Simulation summary

Crystal  Space group  Method  Remark  Adsorption energy of Cl by r2SCAN [eV]
BiCuS  P1  DFT-r2SCAN  −0.66 eV and −1.25 eV on other faces  -0.64